Simulation summary

MoRu3B4 in P-6m2
functional: r²SCAN
total magnetic moment per atom: 0.00 μ_B/atom

CuO in No. 84
functional: r2SCAN+U
total magnetic moment per atom: 0.00 μ_B/atom

Mn16Ge3SbTe8 in No. 8
functional: r²SCAN
total magnetic moment per atom: 0.00 μ_B/atom

Sc3Y2O7 in No. 12
functional: r²SCAN
total magnetic moment per atom: 0.00 μ_B/atom

FeBaN3 in No. 38
functional: r²SCAN
total magnetic moment per atom: 0.00 μ_B/atom

CdAl2S4 in Imma
functional: r²SCAN
total magnetic moment per atom: 0.00 μ_B/atom

Tl3GeTe3 in No. 148
functional: optB88-vdW
total magnetic moment per atom: 0.00 μ_B/atom

ZnIr2Fe2Ti2Si in No. 166
functional: GGA-PBEsol
total magnetic moment per atom: 0.00 μ_B/atom

NbSr2O4 in No. 139
functional: GGA-PBEsol
remark: the magnetic order is undecided
total magnetic moment per atom: 0.00 μ_B/atom

Pd3BaSb4 in No. 63
functional: r²SCAN
total magnetic moment per atom: 0.00 μ_B/atom

AlRuFeV in No. 216
functional: r²SCAN
total magnetic moment per atom: 0.00 μ_B/atom

MoBO3 in No. 167
functional: r2SCANh
total magnetic moment per atom: 0.00 μ_B/atom